DFT results

| crystal | case | functional | remark | ICOHP prior to modification, averaged over the intact Cu–Cu back bonds of a lifted surface Cu that ends up bound to 3 added Cl [eV] | bond-averaged ICOHP of the back bonds to Cu left intact by the modification (modified surface, outwardly displaced surface Cu bound to 3 added Cl) [eV] |
|---|---|---|---|---|---|
| pristine Cu₂O(111) after adsorption of 14.5 HCl/nm² | A = 1.24 nm² per surface cell | r²SCAN+rVV10 | a rebuilt layer, which a real surface needn't reach; from a provisional projection | -1.13 | -0.52 |